Calculated properties

Crystal  Space group  Method  Mixing enthalpy with respect to P-42m HfIrSb and P-42m ZrIrSb [meV/atom]
ordered Hf0.75Zr0.25IrSb  P-42m, no. 111  HSE12s+SOC  13.28